Simulation summary

According to r2SCAN, monoclinic Au2ZnSiS4 [Pc] has a conduction-band effective mass of 0.73 m_0.

At the LDA level, C5H8BrIN2OTe [P-1] (remark: doubtful) shows a conduction-band effective mass of 4.09 m_0.

According to r2SCAN, Yb4As2O [I4/mmm] has a conduction-band effective mass of 0.21 m_0.

According to r2SCAN+D3(BJ)-ATM, triclinic C8H26Al2N4 [P-1] (-1% (001) biaxial strain) has a conduction-band effective mass of 1.10 m_0.

According to r2SCAN, monoclinic ScGa2AlN4 [Pm] (sheared by +6.75% between the [100] and [010] axes) has a conduction-band effective mass of 0.28 m_0.

At the MVS level, chalcopyrite MgSiP2 shows a conduction-band effective mass of 0.34 m_0.

At the mTASK level, rhombohedral Be2BO3H [R-3c] (+3% (0001) biaxial strain, out-of-plane dimension fixed) shows a conduction-band effective mass of 3.14 m_0.

According to r2SCAN, tetragonal CsRbCa2P2 [P4mm] has a conduction-band effective mass of 0.30 m_0.

According to WC, MgHg2ZnSe4 [R3m] (remark: doubtful: the gap is so narrow that the bands may be inverted) has a conduction-band effective mass of 0.03 m_0.

At the HSE06 level, InGa2Al3As6 [P3m1] (+1.6% uniaxial strain along [11-20]) shows a conduction-band effective mass of 0.17 m_0.

According to PBEsol, cubic ZnTe (sheared by +3.6% between the [110] and [001] axes) has a conduction-band effective mass of 0.08 m_0. When unstrained ZnTe (F-43m) is measured, the electron mass is 0.124 m_e (conduction band edge).

According to MS-B86bl, tetragonal HfZrSiO6 [I4mm] has a conduction-band effective mass of 0.28 m_0.

According to r2SCAN, tetragonal Hf2FePtSb2 [I-42d] (+2.4% (001) biaxial strain, out-of-plane dimension fixed) (remark: doubtful) has a conduction-band effective mass of 2.84 m_0.

According to mBJ, orthorhombic C8O4Te2 [Pca2_1] has a conduction-band effective mass of 2.82 m_0.

At the rVV10 level, triclinic C10H10Br2N2 [P-1] (external pressure of 4 GPa) shows a conduction-band effective mass of 1.97 m_0.

According to rev-vdW-DF2, Sb2O3 [P21/m] has a conduction-band effective mass of 1.22 m_0.